Calculated properties

Crystal & Space group & System & Theory & Largest Sc–ligand distance in the first coordination shell [Å] & Strain along the (010) plane normal [%] \\
\hline
Sc$_{2}$InBN$_{4}$ & Cm & -1.5% biaxial strain in the (010) plane & DFT (PBEsol) & 2.285 & 2.184 \\